{"formula": "ZnAlGaSe2STe", "sg": "P1", "xc": "HISS", "lowest Γ-point phonon frequency excluding acoustic modes (imaginary reported as negative) [1/cm]": 79.53}